{"formula": "Pt_4/RuO₂(110) (clean surface)", "case": "energetically preferred 3D or upright adsorption geometry", "xc": "GGA-PBEsol", "remark": "the slab's magnetism may be an artefact", "shortest Pt-Pt distance within the cluster [Å]": 2.46, "shortest distance to a surface O atom [Å]": 1.98, "net Bader charge on the cluster [e]": 0.76, "net Hirshfeld spin moment on the cluster [μB]": 0.8, "adhesion energy against the free cluster frozen in this shape (positive if bound) [eV]": 7.39}
{"formula": "platinum cluster (n = 4) on a monolayer MoSe₂ support", "case": "lowest-energy 2D structure, lying flat", "xc": "r2SCAN+rVV10", "shortest Pt-Pt distance within the cluster [Å]": 2.55, "shortest distance to a surface Se atom [Å]": 2.33, "net Bader charge on the cluster [e]": -0.28, "net Hirshfeld spin moment on the cluster [μB]": 1.6, "adhesion energy against the free cluster frozen in this shape (positive if bound) [eV]": 3.43}